| compound | space group | case | method | result | experiment |
|---|---|---|---|---|---|
| alpha-Zr(11-21) | - | - | r²SCAN | vacuum work function 3.34 eV | Zr (P63/mmc): work function = 3.93 eV (mean of literature values) |
| cubic VRh3 | Pm-3m, #221 | - | r²SCAN | enthalpy of formation -0.42 eV atom⁻¹ | - |
| NiTeO4 | P21/c | - | r²SCAN | elastic shear modulus 93 GPa; tensile modulus 236 GPa | - |
| hexagonal BaFe2Al9 | P6/mmm, #191 | - | r²SCAN | average volume per atom 18.1 A^3/atom | - |
| monoclinic Mg2Si5N8 | Cc, #9 | - | r2SCAN, without spin-orbit coupling, over all directions | effective mass of electrons 0.44 m_e | - |
| tetragonal MnGaAl2 | I4/mmm, #139 | - | r²SCAN | enthalpy of formation -0.18 eV atom⁻¹ | - |
| rhombohedral Sb2TeI | R-3m, #166 | - | HSE06 | theoretical energy band gap 0.50 eV | - |
| monoclinic BaGaN(001) | C2/m, #12 | - | r²SCAN | surface energy per unit area 0.87 J/m^2 | - |
| monoclinic Pd5B | P21/c, #14 | - | PBEsol | bulk modulus K 193 GPa | - |
| trigonal Hf12Zr4N15F | P-3m1, #164 | non-spin-polarized | r²SCAN | density 11.98 g/cm3; cohesive energy E_c 7.25 eV atom⁻¹; DOS at the Fermi level 0.257 per eV per atom | - |
| CuAl8Si7O28 | P1 | - | r²SCAN | density 3.27 g/cm3; energy relative to competing phases 76 meV/atom; cohesive energy E_c 6.20 eV atom⁻¹ | - |
| orthorhombic Tl3VO4 | Imm2, #44 | - | HSE06 | theoretical energy band gap 3.36 eV | - |
| WC-type VN(10-10) | - | - | r²SCAN | surface energy per unit area 3.49 J/m^2 | - |
| chalcopyrite CuGaTe2 | - | - | HSE06 | theoretical minimum direct band gap 1.33 eV; density 5.84 g/cm3 | band gap = 1.24 eV (chalcopyrite), density = 5.99 g/cm³ (chalcopyrite) |
| MgSnAsP | Cc | - | r2SCAN+rVV10 | theoretical energy band gap 1.37 eV | - |
| orthorhombic FeIr2(110) | Immm, #71 | - | r²SCAN | vacuum work function 5.27 eV | - |